HfO2: monoclinic HfO2 with 1 C and 2 N added, and 2 O removed, structure 1ce7e3 by r²SCAN => energy change from the start -1.47 eV